formula, space group, system, method, ionisation energy by G0W0 at the most stable face [eV], electron affinity by G0W0 [eV]
Ga(SH)S, Pna21, (210) facet, band alignment in G0W0 (on r2SCAN's bands), 7.70, 3.33